LaAg2F6 (C2/m) was studied in r2SCAN meta-GGA, where its bare plasma frequency ωpl equals 0.97 eV, its Fermi velocity vF (rms) equals 1.30 ×10⁵ m/s, its ρ0 × λ equals 69.2 ×10⁻¹⁶ Ω m², its smallest intraband plasma frequency equals 0.21 eV, its max. plasma freq. equals 1.64 eV and its resistivity scaling figure of merit ρλ for the best axis equals 24.4 ×10⁻¹⁶ Ω m².

Within r2SCAN meta-GGA, Y3Mg3IrPd2 (P-62m) is found to have a bare plasma frequency ωpl of 3.03 eV, a Fermi velocity vF (rms) of 3.61 ×10⁵ m/s, a ρ0 × λ of 20.8 ×10⁻¹⁶ Ω m², a smallest intraband plasma frequency of 2.52 eV, a max. plasma freq. of 3.86 eV and a resistivity scaling figure of merit ρλ for the best axis of 11.7 ×10⁻¹⁶ Ω m².

Within r2SCAN meta-GGA, Ti8PtCu3 (P4/mmm) is found to have a bare plasma frequency ωpl of 2.77 eV, a Fermi velocity vF (rms) of 3.31 ×10⁵ m/s, a ρ0 × λ of 23.1 ×10⁻¹⁶ Ω m², a smallest intraband plasma frequency of 1.81 eV, a max. plasma freq. of 3.15 eV and a resistivity scaling figure of merit ρλ for the best axis of 17.8 ×10⁻¹⁶ Ω m².

Within r2SCAN meta-GGA, Sc2MnAg (P4/mmm) is found to have a bare plasma frequency ωpl of 4.85 eV, a Fermi velocity vF (rms) of 4.53 ×10⁵ m/s, a ρ0 × λ of 10.7 ×10⁻¹⁶ Ω m², a smallest intraband plasma frequency of 4.63 eV, a max. plasma freq. of 4.95 eV and a resistivity scaling figure of merit ρλ for the best axis of 10.2 ×10⁻¹⁶ Ω m².

Hf6CrSb2 (P-62m) was studied in r2SCAN meta-GGA, where its bare plasma frequency ωpl equals 2.75 eV, its Fermi velocity vF (rms) equals 3.42 ×10⁵ m/s, its ρ0 × λ equals 23.3 ×10⁻¹⁶ Ω m², its smallest intraband plasma frequency equals 1.68 eV, its max. plasma freq. equals 4.13 eV and its resistivity scaling figure of merit ρλ for the best axis equals 10.4 ×10⁻¹⁶ Ω m².

Within r2SCAN meta-GGA, Co3MnN4 (I-42m) is found to have a bare plasma frequency ωpl of 2.44 eV, a Fermi velocity vF (rms) of 2.74 ×10⁵ m/s, a ρ0 × λ of 24.3 ×10⁻¹⁶ Ω m², a smallest intraband plasma frequency of 2.27 eV, a max. plasma freq. of 2.52 eV and a resistivity scaling figure of merit ρλ for the best axis of 23.4 ×10⁻¹⁶ Ω m².

CeAu4Zn2 (I4/mmm) was studied in r2SCAN meta-GGA, where its bare plasma frequency ωpl equals 4.34 eV, its Fermi velocity vF (rms) equals 5.35 ×10⁵ m/s, its ρ0 × λ equals 15.1 ×10⁻¹⁶ Ω m², its smallest intraband plasma frequency equals 4.15 eV, its max. plasma freq. equals 4.43 eV and its resistivity scaling figure of merit ρλ for the best axis equals 14.9 ×10⁻¹⁶ Ω m².

Within r2SCAN meta-GGA, La2RhPdP2O2 (P-4m2) is found to have a bare plasma frequency ωpl of 3.89 eV, a Fermi velocity vF (rms) of 5.34 ×10⁵ m/s, a ρ0 × λ of 17.5 ×10⁻¹⁶ Ω m², a smallest intraband plasma frequency of 0.35 eV, a max. plasma freq. of 4.76 eV and a resistivity scaling figure of merit ρλ for the best axis of 11.7 ×10⁻¹⁶ Ω m².

Within r2SCAN meta-GGA, Nd3Mn4Sn4 (Immm) is found to have a bare plasma frequency ωpl of 1.74 eV, a Fermi velocity vF (rms) of 2.24 ×10⁵ m/s, a ρ0 × λ of 39.8 ×10⁻¹⁶ Ω m², a smallest intraband plasma frequency of 1.61 eV, a max. plasma freq. of 1.82 eV and a resistivity scaling figure of merit ρλ for the best axis of 36.6 ×10⁻¹⁶ Ω m².

Ti2TaB6 (P6/mmm) was studied in r2SCAN meta-GGA, where its bare plasma frequency ωpl equals 6.41 eV, its Fermi velocity vF (rms) equals 7.90 ×10⁵ m/s, its ρ0 × λ equals 9.68 ×10⁻¹⁶ Ω m², its smallest intraband plasma frequency equals 6.38 eV, its max. plasma freq. equals 6.47 eV and its resistivity scaling figure of merit ρλ for the best axis equals 9.45 ×10⁻¹⁶ Ω m².

Ni5CuZn4 (P4/mmm) was studied in r2SCAN meta-GGA, where its bare plasma frequency ωpl equals 5.15 eV, its Fermi velocity vF (rms) equals 5.17 ×10⁵ m/s, its ρ0 × λ equals 10.5 ×10⁻¹⁶ Ω m², its smallest intraband plasma frequency equals 4.55 eV, its max. plasma freq. equals 5.43 eV and its resistivity scaling figure of merit ρλ for the best axis equals 8.88 ×10⁻¹⁶ Ω m².

Within r2SCAN+rVV10, Sr2LaSe3 (C2/m) is found to have a bare plasma frequency ωpl of 3.25 eV, a Fermi velocity vF (rms) of 5.93 ×10⁵ m/s, a ρ0 × λ of 28.2 ×10⁻¹⁶ Ω m², a smallest intraband plasma frequency of 3.00 eV, a max. plasma freq. of 3.42 eV and a resistivity scaling figure of merit ρλ for the best axis of 25.9 ×10⁻¹⁶ Ω m².

Within r2SCAN meta-GGA, LaHg2 (P6/mmm) is found to have a bare plasma frequency ωpl of 4.67 eV, a Fermi velocity vF (rms) of 5.65 ×10⁵ m/s, a ρ0 × λ of 13.6 ×10⁻¹⁶ Ω m², a smallest intraband plasma frequency of 3.98 eV, a max. plasma freq. of 5.80 eV and a resistivity scaling figure of merit ρλ for the best axis of 8.53 ×10⁻¹⁶ Ω m².

Within r2SCAN+rVV10, La3HfAs4 (Cmmm) is found to have a bare plasma frequency ωpl of 3.52 eV, a Fermi velocity vF (rms) of 7.04 ×10⁵ m/s, a ρ0 × λ of 28.1 ×10⁻¹⁶ Ω m², a smallest intraband plasma frequency of 3.48 eV, a max. plasma freq. of 3.59 eV and a resistivity scaling figure of merit ρλ for the best axis of 27.3 ×10⁻¹⁶ Ω m².

Within r2SCAN meta-GGA, Pd8Sn2Sb (C2/m) is found to have a bare plasma frequency ωpl of 5.14 eV, a Fermi velocity vF (rms) of 6.55 ×10⁵ m/s, a ρ0 × λ of 13.0 ×10⁻¹⁶ Ω m², a smallest intraband plasma frequency of 4.53 eV, a max. plasma freq. of 5.61 eV and a resistivity scaling figure of merit ρλ for the best axis of 11.3 ×10⁻¹⁶ Ω m².

Within r2SCAN meta-GGA, LiRuSn4 (I4/mcm) is found to have a bare plasma frequency ωpl of 3.64 eV, a Fermi velocity vF (rms) of 5.38 ×10⁵ m/s, a ρ0 × λ of 21.1 ×10⁻¹⁶ Ω m², a smallest intraband plasma frequency of 2.95 eV, a max. plasma freq. of 4.72 eV and a resistivity scaling figure of merit ρλ for the best axis of 13.6 ×10⁻¹⁶ Ω m².